{"compound": "ordered In₀.₂Ga₀.₆Al₀.₂N", "space_group": "Cm", "system": "ε_[100] = +2%, uniaxial", "method": "SevenNet-l3i5+D3(BJ) (machine-learned potential)", "E_strained − E_unstrained [meV per atom]": 4.152, "σ (uniaxial, tension positive) [GPa]": 5.536}
{"compound": "ordered Sc₀.₆Al₀.₂Ga₀.₂N", "space_group": "Imm2", "system": "under biaxial strain of +0.75% in the (010) plane", "method": "MACE-MPA-0 (machine-learned potential)", "E_strained − E_unstrained [meV per atom]": 1.512, "average in-plane stress (tensile positive) [GPa]": 3.004}
{"compound": "GaNbC2", "space_group": "P63mc", "system": "+3% biaxial strain in the (11-20) plane", "method": "DFT-PBEsol", "remark": "doubtful", "E_strained − E_unstrained [meV per atom]": 16.44}
{"compound": "GeSiVZr", "space_group": "Pmm2", "system": "under biaxial strain of -1.2% in the (001) plane", "method": "MACE-MPA-0 (machine-learned potential)", "remark": "doubtful: it relaxed to a cell whose proportions differ from the given one's by over 8%", "E_strained − E_unstrained [meV per atom]": 2.624, "average in-plane stress (tensile positive) [GPa]": -2.036}
{"compound": "Si7C", "space_group": "P-43m", "system": "+5.4% shear strain between [110] and [001]", "method": "Tersoff (force field)", "E_strained − E_unstrained [meV per atom]": 12.04, "σ_shear [GPa]": 4.203}
{"compound": "TiV4Si3", "space_group": "I4/mcm", "system": "-1.2% biaxial strain in the (001) plane", "method": "MACE-MPA-0 (machine-learned potential)", "E_strained − E_unstrained [meV per atom]": 4.940, "average in-plane stress (tensile positive) [GPa]": -5.026}
{"compound": "CaMo₆S₈", "space_group": "R-3", "system": "+1.6% uniaxial deformation along [0001], cell otherwise fixed", "method": "DFT-PBEsol", "E_strained − E_unstrained [meV per atom]": 2.950, "σ (uniaxial, tension positive) [GPa]": 3.429}
{"compound": "Ba₂MoO₆Ti", "space_group": "P4/mmm", "system": "ε_[110] = -2.4%, uniaxial", "method": "PET-MAD-S 1.6 (machine-learned potential)", "E_strained − E_unstrained [meV per atom]": 6.459, "σ (uniaxial, tension positive) [GPa]": -6.703}